a bilayer of α-In2Se3 (fourfold side up) on α-In2Se3 (fourfold side down) in AbBcA BaCcB stacking, under a vertical pressure of 0.5 GPa, sites lettered from the bottom, anions in capitals | DFT (LDA) (remark: not checked against measurements; a layer's own planes slip at some shifts, so it may keep its form only by symmetry) | van der Waals gap (distance between facing atomic planes): 2.705 Å | electrostatic potential of the top vacuum region relative to the bottom one: 47.1 mV | ω_shear (rigid layers): 15.5 cm^-1 | layer-breathing phonon frequency with the layers treated as rigid: 26.8 cm^-1 | V_top − V_bottom (mean electrostatic potential at each layer's atoms): 47.8 mV
amorphous phase of In-Ga-Zn-O with 1:3:2 cation stoichiometry, H atom (neighbours Ga at 1.56 Å (which has 3 O), Ga at 1.95 Å (3 O); nearest O at 2.52 and 2.66 Å) at an O vacancy holding one H (charge 0; as H on metal; the missing O was bonded to 2 Ga and 1 Zn; nearest metals Ga at 1.7 Å, Zn at 1.9 Å, Ga at 1.9 Å, Ga at 2.9 Å and Zn at 3.5 Å) | LAK on r2SCAN geometries (remark: not checked against measurements; a learned potential made the glass; this form is never the stable one in HSE06) | isotropic hyperfine constant A_iso of ¹H: 99 MHz | smallest-magnitude principal value of the ¹H hyperfine tensor: 90.0 MHz | middle eigenvalue of the ¹H hyperfine matrix (ordered by magnitude): 93.0 MHz | ¹H A-tensor principal value (largest by absolute value): 113 MHz
oxygen vacancy with 2 incorporated fluorine atoms near the interface of amorphous HfO2 on amorphous InGaZnO4, 0.0 Å from interface 1 on the amorphous HfO2 side | TASK (remark: one site in one model; shallow levels aren't counted; includes a wider rearrangement of the stack) | lowest-formation-energy charge state with the Fermi level at the valence band edge of amorphous InGaZnO4: 2 e | stable charge state with the Fermi level at the conduction band minimum of a-InGaZnO4: 0.00 e
single Ru adatom on bare wurtzite ZnO(10-10), adsorption only, no surface reaction | rev-vdW-DF2 (remark: the same calculation in r2SCAN+rVV10 missed its lab check; rests on an intact structure that is metastable against reacting with the surface) | binding energy relative to the free atom (positive = bound): 2.37 eV